Mg3Fe3Ti2O12 (P1) | r2SCAN (remark: the magnetic order is undecided) | net spin moment: 0.00 μB/atom
Zr4PbBi (I4mm) | r2SCAN | net spin moment: 0.00 μB/atom
FeSbS3 (Pm) | r2SCAN+rVV10 | net spin moment: 0.00 μB/atom
MnNpF6 (Fm-3m) | r2SCAN+U | net spin moment: 0.00 μB/atom
LiMnF3 (Pm-3m) | r2SCAN | net spin moment: 0.00 μB/atom
cesium nitrite (P3121) | r2SCAN+rVV10 | net spin moment: 0.00 μB/atom
Li10Ca2O7 (P-3m1) | r2SCAN | net spin moment: 0.00 μB/atom
potassium auride oxide (Cmcm) | r2SCAN | net spin moment: 0.00 μB/atom
Be2VN3 (Cmc21) | r2SCAN | net spin moment: 0.00 μB/atom
Mn3Sb2As (Cmcm) | r2SCAN | net spin moment: 1.85 μB/atom
YScCl6 (R3) | r2SCAN+rVV10 | net spin moment: 0.00 μB/atom
CsHgI3 (P4332) | PBE | net spin moment: 0.00 μB/atom
Ba3NiGe5 (R32) | r2SCAN | net spin moment: 0.00 μB/atom
VO (P-62m) | HSE06 | net spin moment: 0.00 μB/atom
nickel diphosphide (Pnma) | r2SCAN | net spin moment: 0.00 μB/atom
LiMg2AgC6 (Cm) | r2SCAN | net spin moment: 0.00 μB/atom